First-principles data

[MoO(C2O4)(OH)(H2O)2]⁰(aq), distorted octahedral, doublet, ligand bound by 2 carboxyl O; ligand, in any protonation state: oxalate; ωB97M-V/SMD//B3LYP-D4 with no outer waters; spin population on Mo: 0.98